DFT results

compound, case, theory, ΔE (vs. P63/m phase) [meV/atom]
β-silicon nitride, starting from the P63 structure, DFT (PBEsol), -0.02